Computed values

a free-standing (-101) film of 8 cation layers cut from monoclinic (P21/c) HfO2, with 3 NH3 taken up on each face per 35 Å² cell by one-shot HSE06 on r²SCAN+rVV10 orbitals and geometries (remark: not checked against measurements) → surface energy (mean of both faces, relative to the crystal and free NH3 at 0 K) 0.38 J/m², energy relative to the bulk monoclinic (P21/c) phase and free NH3 at 0 K 103.2 meV per cation, energy change from the bare film (per NH3 taken up, negative if favorable) -0.788 eV
freestanding (111)-oriented ZrO2 thin film 5 cation layers thick, cut from the ferroelectric orthorhombic Pca2_1 phase, polarization along c, per 46 Å² cell: 4 H2O on each side, 1 H⁺ removed from the positive side and added to the negative side by LDA on r²SCAN+rVV10 geometries (remark: not checked against measurements) → surface energy (mean of both faces, relative to the crystal and free H2O at 0 K) -0.73 J/m², energy relative to the bulk monoclinic (P21/c) phase and free H2O at 0 K -169.0 meV per cation, energy of the crystal that it was cut from relative to the bulk monoclinic (P21/c) phase 40.1 meV per cation, energy change from the bare film (per cell, taking up H2O, negative if favorable) -12.945 eV
a free-standing (001) film of 8 cation layers cut from polar orthorhombic (Pca21) Hf0.5Zr0.5O2, polar axis c, Hf and Zr in alternate planes, with 1 × (F⁻ added on the positive face and O replaced by F on the negative face) per 26 Å² cell by r²SCAN on r²SCAN+rVV10 geometries (remark: not checked against measurements) → surface energy (mean of both faces, relative to the crystal and free HF and H2O at 0 K) 1.06 J/m², energy relative to the bulk monoclinic (P21/c) phase and free HF and H2O at 0 K 274.2 meV per cation, energy of the crystal that it was cut from relative to the bulk monoclinic (P21/c) phase 55.3 meV per cation, vacuum level at the polarization's positive face minus that at its negative face -0.78 eV
freestanding SnO2 thin film with (001) surfaces and 4 cation layers derived from the orthorhombic α-PbO2-type structure (Pbcn), orientation given in the axes of a 4.7 × 5.7 × 5.2 Å cell, both faces clean by LDA on r²SCAN+rVV10 geometries (remark: not checked against measurements; it may have no barrier to the lower form; only metastable) → surface energy (mean of both faces) 1.77 J/m², energy relative to the bulk rutile (P42/mnm) phase 786.1 meV per cation, magnitude of the difference between its faces' vacuum levels 0.16 eV
freestanding (100) film of orthorhombic TiO2 (brookite, space group Pbca) with a thickness of 6 cation layers, indices for (a, b, c) = (9.2, 5.4, 5.1) Å, 1 NH3(ads) per 28 Å² on each side by one-shot HSE06 on r²SCAN+rVV10 orbitals and geometries (remark: not checked against measurements) → surface energy (mean of both faces, relative to the crystal and free NH3 at 0 K) 0.28 J/m², energy change from the bare film (per NH3 taken up, negative if favorable) -1.208 eV